DFT results

According to HISS, the (100) surface of YAgS2 in P2/m (6.5 Å film) has a calculated band-gap energy of 3.4 eV.
According to MACE-MPA-0 (machine-learned potential), Mo₂Ge₃ in C2/m, monoclinic has a bulk modulus B of 136 GPa.